Computed values

When CuNi2Si (P4/mmm) is calculated with r²SCAN, the cell volume per atom is 10.7 Å^3/atom.
When AgHg2InSe2S2 (Cm) is calculated with GAM, the cell volume per atom is 29.6 Å^3/atom.